Calculated properties

Formula & Space group & System & experimental value & Theory & Result \\
\hline
Hf3Ti2In & Cmmm & at 1.5 GPa & - & DFT-r2SCAN & cell length a 4.328 Å; lattice constant b 13.25 Å; cell parameter along the c axis 4.204 Å; mass density 10.28 g/cc; average nearest-neighbor distance 2.979 Å; shortest Ti–neighbor distance in the first coordination shell 2.961 Å \\
NiCuP$_2$ & P$\bar{3}$m1 & - & - & DFT-r2SCAN & cell length a 3.546 Å; cell parameter along the c axis 4.877 Å; mass density 5.759 g/cc; average nearest-neighbor distance 2.325 Å; average distance from Ni to its 8 nearest neighbors 2.325 Å \\
Hf$_3$C$_2$N & P$\bar{3}$m1 & - & - & DFT-r2SCAN & cell length a 3.258 Å; cell parameter along the c axis 7.978 Å; mass density 12.99 g/cc; average nearest-neighbor distance 2.281 Å; shortest N–neighbor distance in the first coordination shell 2.325 Å; maximum first-shell bond length around nitrogen 2.325 Å \\
MoN & P6$_3$/mmc & - & MoN (hexagonal): density 9.18 g/cm³ (theoretical (full) density) & DFT-r2SCAN & cell length a 2.846 Å; cell parameter along the c axis 11.39 Å; mass density 9.142 g/cc; average nearest-neighbor distance 2.156 Å; shortest Mo–neighbor distance in the first coordination shell 2.137 Å; maximum first-shell bond length around molybdenum 2.212 Å \\